DFT results

HSE06 on r2SCAN geometries run on amorphous InGaZnO4, Ga atom (bonded to 5 O; to 4 O without the defect; 2.48 Å from the defect) at interstitial H (charge -1; as a hydroxyl; nearest metals Zn at 2.3 Å, Ga at 2.5 Å, Zn at 2.8 Å, Ga at 2.9 Å and Ga at 3.2 Å) (remark: such values missed their lab check; a learned potential made the glass; it may ionize in a larger cell; metals trap two of the electrons, and in HSE06 such forms are almost never as stable as charge +1; includes a lasting rearrangement of the glass) finished: quadrupole coupling C_Q of ⁷¹Ga = 30.8 MHz